Q: What does r2SCAN+rVV10 give for an antiparallel bilayer of boron phosphide on WS2 in AbA Ac stacking (stacking listed bottom to top, anions in uppercase, layers strained to a common in-plane lattice constant) (remark: not checked against measurements)?
A: The energy relative to AbA Ba stacking is 25.48 meV per unit cell, the spacing of the atomic planes bounding the van der Waals gap is 3.775 angstrom and the potential step (top vacuum minus bottom vacuum) is 71.6 mV.

Q: What does r2SCAN+rVV10 give for a free-standing (111) film of 5 cation layers cut from non-polar orthorhombic (Pbcn) HfO2 (indexed on a 4.9 × 5.7 × 5.2 Å cell, with 4 H2O taken up on each face per 48 Å² cell) (remark: not checked against measurements; some molecules are loosely bound and turn easily; sensitive to the arrangement of H)?
A: The ⟨M–O⟩ bond length of 2-coordinated O at the lower-vacuum-level termination is 2.00 angstrom, the Bader charge averaged over O sites bound to 2 cations on the face of lower vacuum level is -1.29 e, the ⟨M–O⟩ bond length of 3-coordinated O at the lower-vacuum-level termination is 2.10 angstrom, the Bader charge averaged over O sites bound to 3 cations on the face of lower vacuum level is -1.34 e, the mean bond distance of OH attached to 1 cation on the side with the lower vacuum level is 2.05 angstrom and the mean Bader charge on OH coordinated to 1 cation on the lower-vacuum-level side is -0.68 e.

Task: estimate the a collision-limit estimate on PBE0-D3(BJ) with Lindemann falloff result for the gas-phase reaction Rh(EtCp)(chd) → Rh(EtCp) + chd (chd: 1,3-cyclohexadiene) (remark: not checked against measurements; the products need a change of spin).
Answer: log10(k<sub>max</sub> / s⁻¹) at 300 °C in 100 Pa N<sub>2</sub>, with k<sub>max</sub> an upper bound on the rate constant -8.9

Q: What does r2SCAN meta-GGA give for an O atom (bonded to 2 In and 2 Zn at 1.98 to 2.31 Å) in amorphous multicomponent oxide with In, Ga and Zn cations in a mole ratio of 1:1:4 (pristine, quenched model 3) (remark: such values missed their lab check; a learned potential made the glass)?
A: The ¹⁷O quadrupolar coupling constant C_Q is 2.29 MHz and the quadrupole asymmetry parameter η is 0.14.

Q: What does optB88-vdW//rev-vdW-DF2 give for the surface reaction MoO(OH)N(ads) → MoON(ads) + OH(ads) on Mo/N-terminated β-Mo<sub>2</sub>N(001) (remark: the same calculation in rev-vdW-DF2 missed its lab check)?
A: The activation energy (E<sub>a</sub>) relative to the adsorbed reactant state is 1.07 eV.

Task: estimate the r2SCAN+rVV10 result for the etch step (*N)2(*NH)Si(CH3) + H2O(g) → (*N)2Si(CH3)(OH)···*NH2 (H2O adding across the Si-N back bond (to *NH)) on β-Si<sub>3</sub>N<sub>4</sub>(0001) with a mixed termination of 6.0 NH<sub>2</sub> nm⁻² and 6.0 NH nm⁻² (1.50 nm² supercell).
Answer: product Si-O bond length (new bond) 1.77 angstrom and product N-H bond length (new bond) 1.03 angstrom

Task: estimate the r2SCAN on r2SCAN+rVV10 geometries result for a C atom (bonded to O and W, and to Ti of the surface) of intact adsorbed W(CO)6 on clean C54 TiSi<sub>2</sub>(001) surface (at a coverage of 0.64/nm²) (remark: the thin slab distorts; the surface is metastable, as it has a lower form; at best metastable, as a reacted form is lower).
Answer: ground-state q<sub>Bader</sub>(C) 0.53 e, final-state partial charge on C from Bader analysis, including the charge of the core hole -0.10 e and number of electrons gained by the adsorbate on core-hole formation from Bader analysis, which overestimates the charge transfer 0.83

Q: What does harmonic transition-state theory on rev-vdW-DF2 give for ring cleavage of surface-bound cyclo[C(CH<sub>3</sub>)(NCH<sub>3</sub>)N(CH<sub>3</sub>)Si] to give the open-chain species SiC(CH<sub>3</sub>)(NCH<sub>3</sub>)<sub>2</sub>* on Ru(10-11) (remark: this method missed its lab check on barriers; only an estimate, as no saddle converged; further bonds break past the saddle)?
A: The common logarithm of the rate constant of the back reaction in s⁻¹ at 300 °C is 1.3.

Task: estimate the transition-state theory on ωB97M-V//r2SCAN+rVV10 result for the reaction Si2H5* → SiH* + SiH4(g) (elimination from an adsorbed fragment; the group's SiH3 leaves with one of its own H atoms) at the two atoms of one dimer (Si-Si2H5 and Si-H) on otherwise H-passivated Si(001)-2×1 surface (surface cell area 2.36 nm²) (remark: not checked against measurements; the products lie above the transition state).
Answer: log10 of the rate constant in s⁻¹ at 400 °C 0.5, log10 of the rate constant in s⁻¹ at 600 °C 3.4, log10 of the rate constant in s⁻¹ at 800 °C 5.3 and log10 of the rate constant in s⁻¹ at 1000 °C 6.6

Task: estimate the HSE06 hybrid DFT result for a C-on-Al substitution adjacent to a N-on-O substitution in corundum (Al<sub>2</sub>O<sub>3</sub>) (charge -1, spin 1/2, about C1 symmetry, nucleus: Al with 5 O at 1.76 to 2.08 Å and 1 N at 1.99 Å, 2.96 Å from the atom with the most spin) (remark: this charge is never the stable one).
Answer: aluminum-27 nuclear quadrupole coupling eQV_zz/h -5.02 MHz, η 0.88, net spin within the atom's Voronoi cell 0.021 electrons, N<sub>s</sub>↑ − N<sub>s</sub>↓ in the atom's PAW sphere 0.007 electrons, p contribution to the site's PAW-sphere spin magnetisation 0.008 electrons and atomic d spin population ρ<sub>d</sub> (PAW sphere) 0.003 electrons

Task: estimate the RPBE//rev-vdW-DF2 result for SiCl<sub>2</sub>I adsorbed at the (011) face of PtSi with Si termination (axis convention b < a < c) (remark: the same calculation in rev-vdW-DF2 missed its lab check).
Answer: reaction energy of formation from gaseous HCl, SiH<sub>4</sub>, HI and H<sub>2</sub> -2.50 eV

Task: estimate the ωB97X-D3(BJ) result for gaseous SbH2(NMe2) (name: (dimethylamido)dihydridoantimony).
Answer: min. Sb-H distance (centre to ligand) 1.703 angstrom, largest Sb–H separation between centre and ligand 1.720 angstrom, d(Sb–N) 2.021 angstrom, hydrogen–antimony–hydrogen angle 91 deg, smallest ∠(H–Sb–N) 94 deg and widest H–Sb–N angle 97 deg

Task: estimate the HSE06 on r2SCAN geometries result for a Zn atom (bonded to 4 O; 3.35 Å from the defect) at interstitial H (charge -1; as a hydroxyl; nearest metals Ga at 2.5 Å, Zn at 2.5 Å, Ga at 2.6 Å, In at 3.0 Å and Zn at 3.4 Å) in amorphous multicomponent oxide with In, Ga and Zn cations in a mole ratio of 1:3:2 (remark: such values missed their lab check; a learned potential made the glass; metals trap two of the electrons, and in HSE06 such forms are almost never as stable as charge +1).
Answer: nuclear quadrupole coupling constant C_Q of ⁶⁷Zn -9.3 MHz

Q: What does PBEsol ΔSCF on r2SCAN+rVV10 geometries give for a surface Cu atom (bonded to H and 9 Cu; level with the adsorbate-free surface's top heavy atom; one of 3 alike) beside adsorbed atomic H on Cu(111) (clean surface) (at a coverage of 1.14/nm²)?
A: The Cu 2p3/2 core-level binding energy relative to E<sub>F</sub> (calibrated against one experimental peak) is 932.72 eV and the Cu 2p3/2 core-level shift with respect to the substrate line is -0.10 eV.

Task: estimate the optB86b-vdW on r2SCAN geometries result for Co interstitial migration in WSi<sub>2</sub> (space group I4/mmm, tetragonal) (remark: not checked against measurements).
Answer: activation energy for migration in the [001] direction 3.77 eV and upper bound on the 3D migration barrier 3.83 eV

Task: estimate the r2SCAN meta-GGA result for an O atom (bonded to 1 In, 2 Ga and 1 Zn at 1.84 to 2.22 Å) in amorphous InGaZnO4 (cooled at 3 K/ps) (defect-free, quenched sample 4) (remark: such values missed their lab check; a learned potential made the glass).
Answer: ¹⁷O quadrupolar coupling constant C_Q 1.93 MHz and quadrupole asymmetry parameter η 0.52

Q: What does ωB97M-V//ωB97X-D3(BJ) give for the gas-phase reaction WCl5 + SiH(NH2)3 → WHCl4 + SiCl(NH2)3 (second reactant: a molecular model of a hydride on nitride; surface modeled: silicon nitride) (remark: not checked against measurements; another of the model's groups binds in the highest saddle, which may lie too low; strong spin-orbit coupling is left out)?
A: The activation enthalpy at 298 K relative to the separated reactants on the doublet surface is 3.5 kJ mol⁻¹.

Q: What does scalar-relativistic r2SCAN give for a single gas-phase pair of neutral Mg and Xe atoms (unrestricted formalism, lowest electronic state obtained)?
A: The net unpaired electron count at an internuclear distance of 3.25 Å is 0.00, the net unpaired electron count at an internuclear distance of 3.5 Å is 0.00, the net unpaired electron count at an internuclear distance of 3.75 Å is 0.00 and the net unpaired electron count at an internuclear distance of 4 Å is 0.00.

Q: What does ωB97X-D3(BJ) give for gaseous TiCpBr3⁺ (doublet, cation of: tribromo(cyclopentadienyl)titanium)?
A: The Br-Ti-Cp angle (min.) is 119 deg and the maximum Br–Ti–Cp angle is 120 deg.

Q: What does B2GP-PLYP-D3(BJ)//ωB97X-D3(BJ) give for the gas-phase dissociative electron attachment e⁻ + Hmmp → CH3OCHC(CH3)2OH⁻ + H (parent molecule: 1-methoxy-2-methyl-2-propanol) (remark: not checked against measurements)?
A: The minimum energy thermochemically required for the reaction at 0 K is 3.72 eV.

Task: estimate the rev-vdW-DF2 result for the reaction 9/2 Mo(s) + CH3CH2OH(g) → 2 Mo2C(s) + 1/2 MoO2(s) + 3 H2(g) (remark: not checked against measurements).
Answer: reaction energy (electronic) -1.44 eV, ΔG at 200 °C with each gas at 1 bar -2.97 eV, ΔG at 300 °C with each gas at 1 bar -3.15 eV and ΔG at 400 °C with each gas at 1 bar -3.34 eV

Q: What does r2SCAN+rVV10 give for substitutional Co on the Hf site in freestanding 1T-HfS<sub>2</sub> monolayer?
A: The most stable charge state for E<sub>F</sub> at midgap is -1 e.

Task: estimate the HSE06 on r2SCAN geometries result for Mo interstitial in amorphous SiBCN with an H content of 8% (in the 0 charge state, mean over the most stable site of each cell) (remark: not checked against measurements; the glass is a bond-switching model; the guest binds to a flaw of the glass in some cells; the glass settled further in some cells).
Answer: solution energy relative to an isolated Mo atom -4.73 eV

Task: estimate the r2SCAN+rVV10 result for the band of the twist of CH2 bonded to C and N (mixed with the rock of CH3 bonded to C; the lower in wavenumber of 2 such; one mode per cell) at the reacting site after the step O-H* + Hf(NEtMe)4 → O-Hf(NEtMe)3* + HNEtMe on α-cristobalite SiO<sub>2</sub>(101) with a single-silanol density of 4.9 nm⁻² (1.6 nm² supercell) (remark: the product may have lower forms).
Answer: weight of the assigned motion in the band 74 %